First-principles data

Ni₂CuAl [Pmmm, no. 47] by HSE12s => density of states within about 0.2 eV of the Fermi level 0.229 states/eV per atom, mean Fermi velocity 8.857 10⁵ m/s